| Crystal | Symmetry | Case | measured | Method | Remark | Formation energy from the elements [eV/atom] |
|---|---|---|---|---|---|---|
| L12 ZnPt3 | Pm-3m | - | - | SCAN | doubtful: it includes the strain energy of another functional's geometry | -0.40 |
| o-hafnium(IV) oxide | No. 29 | - | HfO2 (monoclinic, P21/c): formation enthalpy = -1113 kJ/mol, or -3.8457 eV/atom (298 K) | GGA-PBE | - | -3.54 |
| Ge9C | R3m | - | - | r²SCAN | doubtful: it includes the strain energy of another functional's geometry | 0.28 |
| ZrWTe4 | No. 187 | - | - | rev-vdW-DF2 | - | -0.37 |
| spinel FeCr4CuS8 | - | - | - | SevenNet-l3i5 (machine-learned potential) | - | -0.63 |
| Ga2SnTe4 | - | freestanding sheet | - | GGA-PBEsol | - | -0.18 |
| GeZrTiO6 | No. 156 | - | - | GGA-PBE | - | -2.35 |
| ordered SnS0.5Se0.5 | No. 166 | - | - | DFT-LDA | doubtful: it includes the strain energy of another functional's geometry | -0.54 |
| SnAg4Mg | No. 216 | - | - | GGA-PBE | - | -0.05 |
| VNb4C2N3 | No. 187 | - | - | GGA-PBEsol | - | -0.91 |
| ordered HgS0.5Te0.25Se0.25 | No. 115 | - | - | GGA-PBE | doubtful: it includes the strain energy of another functional's geometry | -0.12 |
| ordered GeS0.5Se0.5 | No. 38 | - | - | rev-vdW-DF2 | - | -0.28 |
| Ge5HfN8 | No. 166 | - | - | SevenNet-l3i5+D3(BJ) (machine-learned potential) | - | -0.33 |
| In2SeS | P-6m2 | - | - | PBE+D4 | - | -0.56 |
| ZrSnSSe3 | No. 156 | - | - | r2SCAN+rVV10 | doubtful: it includes the strain energy of another functional's geometry | -1.08 |
| Al2AsSb | P-4m2 | - | - | DFT-LDA | - | -0.27 |
| WMoN2 | Pmm2 | - | - | PET-OMAD-S (machine-learned potential) | - | -0.43 |
| GaFe6As | No. 187 | spins ferromagnetic | - | GGA-PBE | - | -0.07 |
| Ni3CoSiGe3 | No. 6 | - | - | GGA-PBEsol | - | -0.42 |
| Sn2AuNi2Cu | No. 164 | - | - | r²SCAN | doubtful: it includes the strain energy of another functional's geometry | 0.00 |
| CaIrO3-type Ga2O3 | Cmcm | - | Ga2O3 (C2/m): formation enthalpy = -1080 kJ/mol, or -2.24 eV/atom (298 K) | revPBE | doubtful: it includes the strain energy of another functional's geometry | -1.37 |
| WTaS4 | - | freestanding sheet | - | PET-OMAD-S (machine-learned potential) | - | -1.02 |
| Zr2LaNaO6 | No. 123 | - | - | GGA-PBE | doubtful: it includes the strain energy of another functional's geometry | -3.16 |
| Ga2Co6NbHfTa2 | No. 156 | - | - | optB88-vdW | - | -0.32 |
| ordered Mg2Sn0.5Si0.5O4 | No. 216 | - | - | GGA-PBE | - | -2.49 |
| ordered PdNiGe0.5Si1.5 | No. 6 | - | - | MACE-MPA-0 (machine-learned potential) | - | -0.48 |
| AgGaSTe | Aem2 | - | - | GGA-PBEsol | - | -0.31 |
| Ru2Co4InAl | R-3m | - | - | GGA-PBE | - | 0.04 |
| In3P2As | No. 21 | - | - | PET-MAD-S 1.6 (machine-learned potential) | - | -0.37 |
| HgCdMgSe3 | No. 156 | - | - | PET-OMAD-S (machine-learned potential) | - | -0.65 |
| Nb2Sr4O9 | No. 164 | - | - | SCAN | doubtful: it includes the strain energy of another functional's geometry | -3.10 |
| ordered Ga0.5Al0.5As | No. 46 | - | - | PET-MAD-S 1.6 (machine-learned potential) | - | -0.53 |